Calculated properties

Within DD-RSH-CAM, B on Te's site in 2H-MoTe2 [P63/mmc] is found to have a nearest-neighbour distance dNN of B (neighbour: Mo), charge 0 of 2.10 Å and a magnitude of the B displacement from its lattice site for defect charge 0 of 1.15 Å.